First-principles data

Q: What does PET-OMAD-S (machine-learned potential) give for Al<sub>3</sub>Pd<sub>6</sub>Nb<sub>2</sub>Ta in Cmmm?
A: The S-wave velocity of the polycrystalline material is 2.579 km s⁻¹ and the elastic Debye temperature θ<sub>D</sub> is 350.4 K.

Q: What does PBEsol give for PtPdK<sub>4</sub>S<sub>4</sub> in Cm?
A: The S-wave velocity of the polycrystalline material is 1.945 km s⁻¹ and the elastic Debye temperature θ<sub>D</sub> is 223.8 K.

Q: What does HSE06 give for AlCo<sub>2</sub>Si in P4/mmm?
A: The S-wave velocity of the polycrystalline material is 4.228 km s⁻¹ and the elastic Debye temperature θ<sub>D</sub> is 632.5 K.

Q: What does HSE06 give for V2MoCo9 in P-3m1?
A: The S-wave velocity of the polycrystalline material is 4.324 km s⁻¹ and the elastic Debye temperature θ<sub>D</sub> is 651.0 K.

Task: estimate the r2SCAN result for Lu<sub>2</sub>SSe<sub>2</sub> in Immm.
Answer: S-wave velocity of the polycrystalline material 2.263 km s⁻¹ and elastic Debye temperature θ<sub>D</sub> 251.8 K

Q: What does PET-OMat-S (machine-learned potential) give for Al<sub>2</sub>TeS<sub>2</sub> in Cc?
A: The S-wave velocity of the polycrystalline material is 2.453 km s⁻¹ and the elastic Debye temperature θ<sub>D</sub> is 276.7 K.

Q: What does PBEsol give for ZnHg<sub>2</sub>CdTe<sub>4</sub> in Amm2?
A: The S-wave velocity of the polycrystalline material is 1.497 km s⁻¹ and the elastic Debye temperature θ<sub>D</sub> is 156.5 K.

Task: estimate the PBEsol result for In<sub>6</sub>As<sub>2</sub>SeS<sub>3</sub> in C2.
Answer: S-wave velocity of the polycrystalline material 2.291 km s⁻¹ and elastic Debye temperature θ<sub>D</sub> 270.2 K

Q: What does PET-OMat-S (machine-learned potential) give for Ba2Ga4Te3Se5 in Pm?
A: The S-wave velocity of the polycrystalline material is 1.655 km s⁻¹ and the elastic Debye temperature θ<sub>D</sub> is 170.9 K.

Task: estimate the PBEsol result for Li<sub>8</sub>Cr in I4/mmm.
Answer: S-wave velocity of the polycrystalline material 2.752 km s⁻¹ and elastic Debye temperature θ<sub>D</sub> 343.4 K

Task: estimate the PBEsol result for AlGaHgS<sub>3</sub>Se in P1.
Answer: S-wave velocity of the polycrystalline material 2.129 km s⁻¹ and elastic Debye temperature θ<sub>D</sub> 248.2 K

Task: estimate the PET-MAD-S 1.6+D3(BJ) (machine-learned potential) result for InK<sub>4</sub>I<sub>3</sub>Br<sub>2</sub> in C2/m.
Answer: S-wave velocity of the polycrystalline material 1.447 km s⁻¹ and elastic Debye temperature θ<sub>D</sub> 141.0 K

Task: estimate the SevenNet-0 (machine-learned potential) result for TiSi<sub>5</sub>Mo<sub>2</sub>Ru<sub>4</sub> in I4/mmm.
Answer: S-wave velocity of the polycrystalline material 2.742 km s⁻¹ and elastic Debye temperature θ<sub>D</sub> 389.4 K

Task: estimate the PBEsol result for In<sub>2</sub>LaKI<sub>5</sub>Cl in P1.
Answer: S-wave velocity of the polycrystalline material 0.766 km s⁻¹ and elastic Debye temperature θ<sub>D</sub> 73.07 K

Q: What does PBEsol give for AlIn<sub>5</sub>P<sub>6</sub> in P-4m2?
A: The S-wave velocity of the polycrystalline material is 2.766 km s⁻¹ and the elastic Debye temperature θ<sub>D</sub> is 316.5 K.

Task: estimate the PBEsol result for CdZn<sub>3</sub>Ca<sub>2</sub>Se<sub>4</sub>Te<sub>2</sub> in P1.
Answer: S-wave velocity of the polycrystalline material 1.815 km s⁻¹ and elastic Debye temperature θ<sub>D</sub> 204.5 K

Q: What does PBEsol give for ordered In<sub>0.4</sub>Ga<sub>0.6</sub>P in R3m?
A: The S-wave velocity of the polycrystalline material is 3.062 km s⁻¹ and the elastic Debye temperature θ<sub>D</sub> is 360.9 K.

Task: estimate the r2SCAN result for Ga3PAs2 in Imm2.
Answer: S-wave velocity of the polycrystalline material 3.212 km s⁻¹ and elastic Debye temperature θ<sub>D</sub> 378.8 K

Q: What does PBEsol give for GaBAsSb in Cc?
A: The S-wave velocity of the polycrystalline material is 3.214 km s⁻¹ and the elastic Debye temperature θ<sub>D</sub> is 390.4 K.

Q: What does PBEsol give for In<sub>2</sub>Sr<sub>2</sub>O<sub>2</sub>Te<sub>3</sub> in C2/m?
A: The S-wave velocity of the polycrystalline material is 1.880 km s⁻¹ and the elastic Debye temperature θ<sub>D</sub> is 212.4 K.

Q: What does MACE-MPA-0 (machine-learned potential) give for Tl<sub>2</sub>MgCaBr<sub>3</sub>Cl<sub>3</sub> in P1?
A: The S-wave velocity of the polycrystalline material is 1.514 km s⁻¹ and the elastic Debye temperature θ<sub>D</sub> is 161.4 K.

Q: What does PBEsol give for PdMo in Pmma?
A: The S-wave velocity of the polycrystalline material is 3.127 km s⁻¹ and the elastic Debye temperature θ<sub>D</sub> is 425.2 K.

Task: estimate the MACE-MPA-0 (machine-learned potential) result for Cd<sub>3</sub>MgSeTe<sub>2</sub>S in Pm.
Answer: S-wave velocity of the polycrystalline material 1.724 km s⁻¹ and elastic Debye temperature θ<sub>D</sub> 181.9 K

Q: What does HSE12 give for In<sub>2</sub>Zn<sub>2</sub>LaBa in P-3m1?
A: The S-wave velocity of the polycrystalline material is 2.183 km s⁻¹ and the elastic Debye temperature θ<sub>D</sub> is 234.1 K.